Calculated properties

We ran r2SCAN+rVV10 on a Pca2_1 HfO2 (111) slab in vacuum (5 cation layers) (polar axis c, with 2 H2O taken up on each face and 1 × (H⁺ taken off on the positive face and H⁺ added on the negative face) per 45 Å² cell) (remark: not checked against measurements) and found that its CN_eff (cation layer 1 from the polarization's positive face) is 6.6, its CN_eff (cation layer 2 from the polarization's positive face) is 6.8, its CN_eff (cation layer 3 from the polarization's positive face) is 6.8, its CN_eff (cation layer 4 from the polarization's positive face) is 6.8 and its CN_eff (cation layer 5 from the polarization's positive face) is 6.5.